First-principles data

* C15 Laves phase Pd2Ba: DFT (r2SCAN) C_abs/V of a small sphere in water (400–700 nm) 14 μm²/μm³, C_abs/V of a small sphere in water (700–1350 nm) 3.4 μm²/μm³
* Zr2NiAl3 (R-3m): DFT (r2SCAN) free-carrier plasma energy without interband screening 2.02 eV, smallest principal Drude plasma energy ħω_p 1.75 eV, lowest plasmon energy 17.00 eV, plasmonic figure of merit −ε′/ε″ at 633 nm 0.01, solar absorptivity of the opaque material 44 %, luminous transmittance of a 10 nm thick film 28 %